Computed values

- trigonal Bi4GeTe7 in P-3m1, Li incorporated on the Bi sublattice (site 2 of 2), 1/12 substitution: r²SCAN+rVV10 a 4.326 Å, unit cell dimension c 24.13 Å, average bond length at the dopant site (6 nearest neighbors) 3.043 Å, lattice volume change on a per-atom basis -2.698 %
- orthorhombic B4Co2Ti in Immm, neutral vacancy on the Co sublattice, vs. pure elements, 35 atoms/cell: MACE-MPA-0 (machine-learned potential) defect formation energy 2.30 eV
- monoclinic Ag2STe3Y2 in Cm: r²SCAN crystal density 6.055 g cm⁻³, mean nearest-neighbor separation 2.785 Å, a 9.588 Å, b-axis lattice constant 10.33 Å, unit cell dimension c 4.479 Å, cell angle beta (conventional cell) 91.03 degrees
- Nb2CuSi2 in Immm, (100) surface, 3.7 Å film: r²SCAN mean nearest-neighbor separation 2.441 Å, geometric slab thickness excluding atomic radii 2.097 Å, minimum nearest-neighbour distance 2.369 Å
- trigonal Ga6RhSr2 (10-10) in P-3m1, 10.4 Å thick film: GGA-PBEsol work function φ 2.78 eV
- tetragonal FeSn4 in P4/mcc: MACE-MPA-0 (machine-learned potential) GH 12.49 GPa, E_VRH 33.98 GPa, c11 53.67 GPa, c12 24.07 GPa, c13 37.84 GPa, c33 69.57 GPa
- orthorhombic CdRb2Sn in Cmcm, neutral Rb interstitial, vs. pure elements, 32 atoms/cell: DFT-LDA (remark: doubtful: it includes the strain energy of another functional's geometry) defect formation energy 0.55 eV
- tetragonal CuMoTi2 (110) in P4/mmm, 8.9 Å thick film: HSE density of states N(E) averaged over approximately EF ± 0.2 eV 0.696 states/eV per atom
- cubic AlCuHfRh in F-43m, Nb incorporated on the Hf sublattice, 1/8 substitution: GGA-PBEsol ΔE_sub 0.86 eV
- BaPd2Al3 in P6/mmm, Ag substituting for Pd, 1 in 12: GGA-PBEsol ΔE_sub 1.05 eV
- tetragonal CaCsF2H in P4/mmm, Bi incorporated on the Ca sublattice, 1/6 substitution: optB88-vdW total spin magnetic moment of the cell 1 Bohr magnetons, largest atomic spin magnetic moment 0.530 Bohr magnetons
- monoclinic N3Ti2Zr2 (001) in C2/m, 10.2 Å thick film: r²SCAN surface energy σ 2.11 J m⁻²
- Cu3Au-type Pt3Sn, Zn incorporated on the Sn sublattice, 11.1% Zn doping: HSE density of states N(E) averaged over approximately EF ± 0.4 eV 0.314 states/eV per atom
- tetragonal O4PtTi (110) in I4_1md, 13.8 Å thick film: vdW-DF2 ionization potential (IP) 7.17 eV
- tetragonal Ir2V (001) in I4_1/amd, 5.8 Å thick film: r²SCAN+D3(BJ)-ATM density of states N(E) averaged over approximately EF ± 0.2 eV 1.210 states/eV per atom, spin polarization around the Fermi energy 31.54 %, largest atomic spin magnetic moment 1.281 Bohr magnetons
- monoclinic AgCu4F8 in C2/m, neutral antisite Ag on the Cu sublattice (site 1 of 2), vs. pure elements, 26 atoms/cell: GGA-PBEsol defect formation energy 0.85 eV
- Ti6Ga2O in Fm-3m: MACE-MPA-0 (machine-learned potential) average volume per atom 15.1 A^3/atom
- half-Heusler RhSbTi: GGA-PBEsol (remark: without LO-TO splitting) highest Γ-point phonon frequency 233 cm^-1
- orthorhombic LaPtSi2 in Cmcm, neutral vacancy on the La sublattice, vs. pure elements, 32 atoms/cell: GGA-PBEsol defect formation energy 4.99 eV
- tetragonal AlMgPt2 (110) in P4/mmm, 4.1 Å thick film: optB88-vdW density of states N(E) averaged over approximately EF ± 0.2 eV 0.422 states/eV per atom
- Si3CGe2 in Cm, neutral Si vacancy (site 1 of 3), 36-atom cell, from the pure elements: PET-OMat-S (machine-learned potential) defect formation energy 3.08 eV
- trigonal CMn6N2 (11-20) in P-31m, 9.4 Å thick film: r²SCAN magnetic moment 1.97 μB/atom
- tetragonal HfPd2Pt (100) in I4/mmm, 9.9 Å thick film: HSE work function φ 4.27 eV
- orthorhombic As2Ge in Pbam: HSE06+D3(BJ) calculated band gap 1.22 eV; vs experiment: band gap 1.06 eV (orthorhombic As2Ge type)
- rhombohedral Fe6Ge4Sc in R-3m, Sb incorporated on the Ge sublattice (10-fold site), 1/16 substitution: GGA-PBEsol (remark: not the ground state) ΔE_sub 1.04 eV
- rhombohedral Al5In3P8 in R3m, neutral vacancy on the P sublattice (site 3 of 8), vs. pure elements, 48 atoms/cell: HSE (remark: doubtful: it includes the strain energy of another functional's geometry) defect formation energy 2.96 eV
- orthorhombic O3Sr2Zn in Immm, N incorporated on the O sublattice (next to 1 Zn), 1/15 substitution: DD-PBE0 calculated largest eigenvalue gap in the neighborhood of the Fermi level 2.714 eV, calculated occupied-unoccupied gap 2.714 eV, total spin magnetic moment of the cell 1 Bohr magnetons, largest atomic spin magnetic moment 0.699 Bohr magnetons
- rhombohedral Bi2Ge2Te5 in R3m: HISS calculated largest eigenvalue gap in the neighborhood of the Fermi level 0.519 eV, calculated occupied-unoccupied gap 0.519 eV
- tetragonal CoCu3Ti4 in I4mm: PET-OMat-S (machine-learned potential) (remark: without LO-TO splitting) highest Γ-point phonon frequency 301 cm^-1
- Au3InGaSn in P21/m, neutral Au vacancy (next to 3 Au, 3 Ga, 3 In and 1 Sn), 24-atom cell, from the pure elements: optB86b-vdW (remark: doubtful: it includes the strain energy of another functional's geometry) defect formation energy 0.88 eV
- tetragonal AgBa2Zn7 in P-4m2, Au incorporated on the Zn sublattice (site 3 of 5), 1/28 substitution: GGA-PBEsol ΔE_sub -0.73 eV
- trigonal CaI6KSb (11-20) in P312, 3.9 Å thick film: HSE ionization potential (IP) 6.52 eV